## V_O + H near the interface of a-SiO2 on a-InGaZnO4, distance from interface 1 into the amorphous SiO2: 5.6 Å
r²SCAN results
remark: one site in one model; a lower state of another sort isn't counted; not checked against measurements
energy released on binding a free H atom, with the Fermi level at the conduction-band minimum of amorphous InGaZnO4: 3.35 eV

## Fe on Ga's site with added H near the interface of Al2O3 on GaN(0001), 3.4 Å deep in GaN, interface 1, Ga-face (0001) GaN/Al2O3
HISS results
remark: one site in one model; not checked against measurements
binding energy Eb referenced to an isolated H atom, positive for a bound state, with the defect charge unchanged at 0: 2.13 eV
BE w.r.t. free H atom (positive = bound, midgap EF in GaN): 2.13 eV
hydrogen binding energy referenced to the isolated atom in the n-type limit (Fermi energy at the CBM of GaN, positive if favorable): 0.82 eV